C₆H₇CdI₂NO [P1̄] by r2SCAN+rVV10 → distance to the next valence band 0.11 eV
CsSe2IO8 [C2/m] by r2SCAN → distance to the next valence band 0.50 eV
K₂CeHo₂S₆ [C2/m] by r2SCAN+rVV10 → distance to the next valence band 0.00 eV
Y₂BeAlBO₇ [P2₁] by r2SCAN → distance to the next valence band 0.00 eV
Sr₃Lu₂O₅Br₂ [I4/mmm] by r2SCAN → distance to the next valence band 0.00 eV
CsKLi₄Sb₂ [Pmm2] by r2SCAN+rVV10 → distance to the next valence band 0.35 eV
C₁₁H₁₀ClN₃O [P1̄] by r2SCAN+rVV10 → distance to the next valence band 0.01 eV
β-Ca(BH₄)₂ [P4₂/m] by r2SCAN → distance to the next valence band 0.43 eV
C₁₆H₁₃N₃S₂ [P2₁] by r2SCAN+rVV10 → distance to the next valence band 0.10 eV
Na₂In₂GeS₆ [Cc] by r2SCAN+rVV10 → distance to the next valence band 0.02 eV
KNa₂NpO₅ [Immm] by r2SCAN → distance to the next valence band 0.10 eV
C₂H₁₀GaN [C2/c] by r2SCAN+rVV10 → distance to the next valence band 0.00 eV
Ca₃SnH₂ [Cmcm] by r2SCAN → distance to the next valence band 0.13 eV
Rb₄AgAuP₂ [C2/m] by r2SCAN+rVV10 → distance to the next valence band 0.43 eV
RbNa₂AcBr₆ [R3] by r2SCAN+rVV10 → distance to the next valence band 0.00 eV
CdP₆N₁₂H₄ [Cmce] by r2SCAN → distance to the next valence band 0.00 eV
Ag₃NbF₈ [C222] by r2SCAN+rVV10 → distance to the next valence band 0.15 eV
CaO2 [C2/c] by r2SCAN → distance to the next valence band 0.14 eV
marcasite-type RuSb₂ by r2SCAN → distance to the next valence band 0.00 eV
SeF [P1] by r2SCAN+rVV10 → distance to the next valence band 0.49 eV
Cd2TeSe [P3m1] by r2SCAN+rVV10 → distance to the next valence band 0.00 eV
C₁₈H₂₀N₈O₂Pd [P1̄] by r2SCAN+rVV10 → distance to the next valence band 0.45 eV
C₁₀H₁₃BiI₂O₂ [C2/c] by r2SCAN+rVV10 → distance to the next valence band 0.00 eV
K3InSb2 [Ibam] by r2SCAN+rVV10 → distance to the next valence band 0.00 eV
(NO2)SbF6 [Cmmm] by r2SCAN+rVV10 → distance to the next valence band 0.00 eV
Rb₂PdI₃Br [Amm2] by r2SCAN+rVV10 → distance to the next valence band 0.09 eV
C15H13BrO5S [P-1] by r2SCAN+rVV10 → distance to the next valence band 0.38 eV
CsNaTe [P4/nmm] by r2SCAN+rVV10 → distance to the next valence band 0.00 eV
RbK₂TlCl₄ [P2/m] by r2SCAN+rVV10 → distance to the next valence band 0.87 eV
CsKMoSe₄ [P2₁/m] by r2SCAN+rVV10 → distance to the next valence band 0.01 eV
In₂Mo₂O₇(SeO₃)₂·H₂O [C2/c] by r2SCAN → distance to the next valence band 0.00 eV
Rb₂Ti₄O₉ [C2/m] by r2SCAN → distance to the next valence band 0.00 eV